First-principles data

1. ZnMe2 adsorbed on hydroxylated wurtzite ZnO(10-10), with 3.0 terminal OH, 3.0 bridging OH and 3.0 H2O per nm², undissociated, 0.75 molecules/nm²: ωB97M-V//r2SCAN+rVV10 (remark: not checked against measurements) E_ads (negative for stable adsorption) -0.57 eV
2. Bi(OtBu)3 adsorbed on hydroxylated α-Al2O3(0001), with 15.3 bridging OH per nm², undissociated, 0.73 molecules/nm²: HSE06-D3//r2SCAN+rVV10 (remark: not checked against measurements) E_ads (negative for stable adsorption) -2.01 eV
3. BuSH adsorbed on bare Si(100), with buckled dimers (p(2×2)), undissociated, 0.85 molecules/nm²: ωB97M-V//r2SCAN+rVV10 (remark: the same calculation in r2SCAN+rVV10 missed its lab check) E_ads (negative for stable adsorption) -1.62 eV
4. SiCl4 adsorbate on the (101) surface of α-cristobalite SiO2 with a single silanol coverage of 4.9 per nm², undissociated, 0.61 molecules/nm²: CCSD(T)-corrected RPA+rSE//r2SCAN+rVV10 (remark: not checked against measurements) E_ads (negative for stable adsorption) -0.36 eV
5. SiHBr3 on the Mo/Si-terminated (110) surface of tetragonal MoSi2: RPBE//rev-vdW-DF2 (remark: the same calculation in rev-vdW-DF2 missed its lab check) adsorption energy (negative values indicate binding) -0.92 eV, reaction energy to form it from the gases HBr, SiH4 and H2 -2.98 eV
6. MoO2Cl2 on hydroxylated bixbyite In2O3(111) with 3.4 bridging OH per nm², undissociated, 0.56 molecules/nm²: r2SCAN+rVV10 (remark: not checked against measurements; a bond of the surface opens) E_ads (negative for stable adsorption) -2.81 eV
7. Zr(NMe2)4 adsorbed on bare Rh(111), undissociated, 1.01 molecules/nm²: r2SCAN+rVV10 (remark: this method missed its lab check) E_ads (negative for stable adsorption) -4.21 eV
8. AsH3 adsorbed on an amorphous Si3N4 surface carrying 4.3 NH2 and 4.3 NH groups per nm², undissociated, 0.86 molecules/nm²: r2SCAN+rVV10 (remark: not checked against measurements; one small patch, and a learned potential made the glass; the surface is metastable, as it has a lower form) E_ads (negative for stable adsorption) -0.36 eV
9. SiI4 adsorbed at the hydroxylated (001) surface of anatase TiO2, with a terminal OH density of 4.7 nm⁻², undissociated, 0.78 molecules/nm²: ωB97M-V//r2SCAN+rVV10 (remark: not checked against measurements; the real surface's reconstruction is left out) E_ads (negative for stable adsorption) -0.74 eV
10. Hf(NEtMe)4 adsorbed on a free monolayer of WSe2, undissociated, 0.66 molecules/nm²: r2SCAN+rVV10 (remark: not checked against measurements) E_ads (negative for stable adsorption) -0.86 eV
11. O2 adsorbed on Si-terminated IrSi(011) (axes b < a < c): rev-vdW-DF2 (remark: this method missed its lab check; some starts fell apart, so it may be short-lived) adsorption energy (negative values indicate binding) -2.23 eV, ΔE_form (ref. H2O(g) and H2(g)) 2.62 eV
12. Mo(CO)6 on (2×1) Si0.5Ge0.5(100) with the dimer dangling bonds saturated by chlorine, one Cl per dimer atom, undissociated, 0.82 molecules/nm²: RPBE-D3//r2SCAN+rVV10 (remark: not checked against measurements; one random arrangement of the alloy) E_ads (negative for stable adsorption) -0.29 eV
13. NO on O-precovered Mo(110) (half monolayer, threefold hollows, 2×1 periodicity), undissociated, 0.89 molecules/nm²: RPBE (remark: not checked against measurements; a bond of the surface opens) E_ads (negative for stable adsorption) -2.21 eV
14. CH3CH(CH3)NC(CH3)NC(CH3)CH3 on Ni-terminated δ-Ni2Si(100), axes b < a < c: rev-vdW-DF2 (remark: this method missed its lab check) adsorption energy (negative values indicate binding) -2.45 eV, reaction energy to form it from the gases CH4, NH3 and H2 5.44 eV
15. RuO4 adsorbed on Ru(0001), with a full layer of H in fcc hollows, coverage 0.99 per nm², intact: vdW-DF2 (remark: not checked against measurements; at best metastable, as a reacted form is lower in r2SCAN+rVV10) E_ads (negative for stable adsorption) -0.57 eV
16. WF6 on clean Ti(0001), undissociated, 0.84 molecules/nm²: r2SCAN+rVV10 (remark: this method missed its lab check; partly dissociated, with a bond stretched by over 18%; the slab's magnetism is unchecked; the slab's magnetism is probably much exaggerated; at best metastable, as a reacted form is lower in r2SCAN+rVV10) E_ads (negative for stable adsorption) -3.16 eV
17. trifluoroacetylacetone (enol) adsorbed on bare NiSi(010), in the setting Pnma, whose b is the shortest axis, coverage 0.89 per nm², intact: r2SCAN+rVV10 (remark: not checked against measurements; the thin slab distorts; the surface is metastable, as it has a lower form) E_ads (negative for stable adsorption) -2.90 eV
18. atomic H adsorbed on bare α-MoO3(010), coverage 0.77 per nm²: r2SCAN+rVV10 (remark: not checked against measurements) E_ads (negative for stable adsorption) -3.00 eV, binding energy relative to ½ H2 (negative = more stable than ½ H2) -0.67 eV
19. OH adsorbed on bare Ir(111), coverage 0.98 per nm², intact: RPA@PBEsol//r2SCAN+rVV10 E_ads (negative for stable adsorption) -2.28 eV
20. HBr on chlorinated monoclinic HfO2(-111) with 2.3 singly coordinated (terminal) and 6.9 bridging Cl per nm², undissociated, 0.76 molecules/nm²: ωB97M-V//r2SCAN+rVV10 (remark: not checked against measurements) E_ads (negative for stable adsorption) -0.27 eV
21. HiPr-amd adsorbed on Al/Ni-terminated NiAl(110), HiPr-amd: N,N'-diisopropylacetamidine: r2SCAN+rVV10//rev-vdW-DF2 (remark: the same calculation in rev-vdW-DF2 missed its lab check) adsorption energy (negative values indicate binding) -1.47 eV, reaction energy to form it from the gases CH4, NH3 and H2 6.13 eV
22. HfCp2Cl2 adsorbed on bare monoclinic WO3(001), coverage 0.92 per nm², intact: rev-vdW-DF2//r2SCAN+rVV10 (remark: not checked against measurements; at best metastable, as a reacted form is lower in r2SCAN+rVV10) E_ads (negative for stable adsorption) -0.91 eV
23. SiH2Cl2 adsorbed on the Si/Ti-terminated Ti5Si3(0001) surface: r2SCAN+rVV10//rev-vdW-DF2 (remark: the same calculation in rev-vdW-DF2 missed its lab check; run without spin, with rev-vdW-DF2's change with spin added; the program warned about an electronic state; some starts fell apart, so it may be short-lived) adsorption energy (negative values indicate binding) -2.83 eV, reaction energy to form it from the gases HCl, SiH4 and H2 -4.50 eV
24. O2 on the Co(0001) surface covered by one monolayer of H occupying fcc threefold hollows, undissociated, 1.19 molecules/nm²: vdW-DF2 (remark: not checked against measurements; at best metastable, as a reacted form is lower in r2SCAN+rVV10) E_ads (negative for stable adsorption) -0.13 eV
25. BCl3/GaN(10-10), clean surface, undissociated, 1.01 molecules/nm²: rev-vdW-DF2//r2SCAN+rVV10 (remark: not checked against measurements; at best metastable, as a reacted form is lower in r2SCAN+rVV10) E_ads (negative for stable adsorption) -0.50 eV
26. surface-bound SiF3N(CH3)2 on silicon-terminated TaSi2(10-12): rev-vdW-DF2 (remark: this method missed its lab check) adsorption energy (negative values indicate binding) -0.58 eV, E_form relative to CH4, NH3, SiH4, HF and H2 gases -3.15 eV
27. AlMe3 adsorbed on hydroxylated β-Ga2O3(010), with 5.8 terminal OH and 5.8 bridging OH per nm², coverage 0.73 per nm², intact: HSE06-D3//r2SCAN+rVV10 (remark: not checked against measurements; counts from the monomer, though the vapour can be largely dimers; at best metastable, as a reacted form is lower in r2SCAN+rVV10) E_ads (negative for stable adsorption) -1.54 eV
28. RuCp2 adsorbed on bare MgO(100), undissociated, 0.71 molecules/nm²: ωB97M-V//r2SCAN+rVV10 (remark: not checked against measurements) E_ads (negative for stable adsorption) -0.62 eV
29. Ta(NMe2)5 adsorbed on bare TiN(100), undissociated, 0.86 molecules/nm²: vdW-DF2 (remark: the same calculation in r2SCAN+rVV10 missed its lab check) E_ads (negative for stable adsorption) -0.69 eV
30. SiH3F adsorption on Si-terminated MnP-type RhSi(011), axes ordered b < a < c: RPBE//rev-vdW-DF2 (remark: the same calculation in rev-vdW-DF2 missed its lab check; some starts fell apart, so it may be short-lived) adsorption energy (negative values indicate binding) -0.12 eV, reaction energy to form it from the gases HF, SiH4 and H2 -1.10 eV
31. MeSH adsorbed on bare RuAl(110), undissociated, 1.00 molecules/nm²: r2SCAN+rVV10 (remark: this method missed its lab check; at best metastable, as a reacted form is lower in r2SCAN+rVV10) E_ads (negative for stable adsorption) -1.74 eV
32. surface-bound SiF4 on silicon-terminated NbSi2(10-12): RPBE//rev-vdW-DF2 (remark: the same calculation in rev-vdW-DF2 missed its lab check) adsorption energy (negative values indicate binding) 0.08 eV, reaction energy to form it from the gases HF, SiH4 and H2 -4.55 eV